First-principles data

1. ordered Hf<sub>0.5</sub>Zr<sub>0.5</sub>O<sub>2</sub> (space group Pc), F<sub>O</sub>-W<sub>Hf</sub> pair, polar orthorhombic phase, Hf and Zr in alternate (001) planes, charge -1, spin 1, on the O site with 2 Hf and 1 Zr at a mean 2.11 Å, about C1 symmetry, nucleus: Zr with 7 O at 2.07 to 2.34 Å and 1 W at 2.81 Å, 2.81 Å from the atom with the most spin: DD-PBE0 on HSE06 geometries atomic spin population (Voronoi partitioning) -0.084 electrons
2. amorphous In-Zn oxide (In:Zn = 1:3), Zn atom (bonded to 4 O; 3.72 Å from the defect) at an O vacancy with one H 3.7 Å away (charge -1; as H on metal; the missing O was bonded to 4 Zn; the metals nearest to the vacant site are Zn at 1.3 Å, Zn at 1.7 Å, Zn at 1.7 Å, Zn at 2.8 Å and In at 3.3 Å): LAK on r2SCAN geometries (remark: such values missed their lab check; a learned potential made the glass; it may ionize in a larger cell; metals trap two of the electrons, and in HSE06 such forms are almost never as stable as charge +1; includes a lasting rearrangement of the glass) ⁶⁷Zn NQCC (C_Q) -17.7 MHz
3. interstitial nitrogen at the coincidence boundary between RuAl(110) and the O-terminated (0001) surface of α-quartz SiO<sub>2</sub>, most stable site, one solute atom per 1.26 nm², matched at 10:6 surface cells, rotated by 0°, SiO2 strained by 1.1% and -1%: r²SCAN (remark: an idealized interface, with no sites tried inside the SiO2; the partner has distorted; may not be fully relaxed; the host has moments that may be an artifact; the interface was relaxed in a higher electronic state) minimum N-Al distance from the solute 1.87 Å, minimum N-Ru distance from the solute 2.00 Å, Bader charge of the nitrogen solute -1.79 e, volume of the Voronoi polyhedron around the N solute 12.0 Å³
4. fluorinated w-ZnO(10-10), 11.9 F nm⁻², Xe atom (in FXe; bonded to F, and to O of the surface) of reacted XeF2 (split into FXe (on O) and F (on Zn)), coverage 0.75 per nm²: HSE06 ΔSCF on r2SCAN+rVV10 geometries (remark: not checked against measurements; the surface is metastable, as it has a lower form; other products may be lower; less sure, as electrons probably drifted into a level that the hole pulls down) E<sub>B</sub>(Xe 3d5/2) − E<sub>B</sub>(Xe 3d5/2 of Xe bonded to 2 F in gas-phase XeF<sub>2</sub>) -1.26 eV
5. gaseous Mo(NtBu)2H, name: bis(tert-butylimido)hydridomolybdenum: binary-encounter-Bethe (BEB) theory on G0W0 levels//ωB97X-D3(BJ) (remark: not checked against measurements) ⟨σ<sub>ion</sub> v⟩ for Maxwellian electrons at kT_e = 2 eV 1.2e-15 m³/s, ⟨σ<sub>ion</sub> v⟩ for Maxwellian electrons at kT_e = 3 eV 8.4e-15 m³/s, ⟨σ<sub>ion</sub> v⟩ for Maxwellian electrons at kT_e = 5 eV 5e-14 m³/s, ⟨σ<sub>ion</sub> v⟩ for Maxwellian electrons at kT_e = 10 eV 2.5e-13 m³/s
6. amorphous oxide of In and Zn in the atomic ratio 2:1, O atom (neighbours Zn at 1.88 Å (which has 4 O), Zn at 2.01 Å (5 O), In at 2.12 Å (6 O); 2.95 Å from the defect) at an O vacancy (charge +2; the missing O was bonded to 2 In and 1 Zn; nearest metals In at 2.1 Å, Zn at 2.4 Å, In at 3.0 Å, Zn at 3.0 Å and In at 3.2 Å): HSE06 on r2SCAN geometries (remark: such values missed their lab check; a learned potential made the glass; includes a lasting rearrangement of the glass) ¹⁷O QCC (C_Q) 4.61 MHz, asymmetry parameter η of the electric field gradient tensor 0.58
7. amorphous Ga-Zn oxide (Ga:Zn = 1:1), Zn atom (bonded to 4 O; 3.16 Å from the defect) at interstitial H (charge -1; as a hydroxyl; nearest metals Zn at 2.5 Å, Zn at 2.6 Å, Zn at 3.0 Å, Ga at 3.0 Å and Zn at 3.2 Å): r²SCAN (remark: such values missed their lab check; a learned potential made the glass; metals trap two of the electrons) ⁶⁷Zn NQCC (C_Q) 24.5 MHz, asymmetry parameter η of the electric field gradient tensor 0.54
8. gaseous Mo(C4H6)(CO)2, name: (butadiene)dicarbonylmolybdenum: G0W0@ωB97X-D3(BJ)//ωB97X-D3(BJ) (remark: not checked against measurements) ionisation energy of occupied level 1, counted from the highest, degenerate levels grouped 7.3 eV, ionisation energy of occupied level 2, counted from the highest, degenerate levels grouped 7.5 eV, ionisation energy of occupied level 3, counted from the highest, degenerate levels grouped 8.3 eV, ionisation energy of occupied level 4, counted from the highest, degenerate levels grouped 10.1 eV, ionisation energy of occupied level 5, counted from the highest, degenerate levels grouped 11.7 eV, ionisation energy of occupied level 6, counted from the highest, degenerate levels grouped 13.2 eV
9. Mo(110) (clean), band of the bend of SiH bonded to four Mo (the lower in wavenumber of 2 such; one mode per cell) at the reacting site after the step SiH2Cl* → SiH2* + Cl* (earlier: SiH2Cl2 dissociates at its bond to Cl), 1.1 nm² cell: rev-vdW-DF2 (remark: such values missed their lab check in r2SCAN+rVV10; the product may have lower forms) harmonic vibrational wavenumber ν̃ 435 cm^-1
10. gaseous P(NMe2), name: (dimethylamido)phosphorus: G0W0@ωB97X-D3(BJ)//ωB97X-D3(BJ) ionisation energy of occupied level 7, counted from the highest, degenerate levels grouped 16.0 eV, ionisation energy of occupied level 8, counted from the highest, degenerate levels grouped 16.3 eV, ionisation energy of occupied level 9, counted from the highest, degenerate levels grouped 18.2 eV
11. MoCl<sub>5</sub> on C-type (bixbyite) Y<sub>2</sub>O<sub>3</sub>(111) after fluorination to 3.1 bridging F per square nanometre, coverage 0.52 per nm², intact: r2SCAN+rVV10 net atoms-in-molecules (Bader) charge on the adsorbate -0.54 e, E<sub>vac</sub>(after adsorption) − E<sub>vac</sub>(before adsorption) 0.89 eV, adsorbate magnetic moment, Hirshfeld spin analysis, magnitude 1.02 Bohr magnetons
12. Si(100)-(2×1), with one H on each dimer atom, those unreacted Si-H bonds that were held in place (6 per cell) around the step Si-H* + HfBr4 → Si-HfBr3* + HBr, 1.2 nm² cell: finite-field PBEsol (remark: not checked against measurements; the product may have lower forms; each bond is taken as a local mode) total stretching-mode intensity I<sub>IR</sub> after the reaction step (surface-normal field) 42 km/mol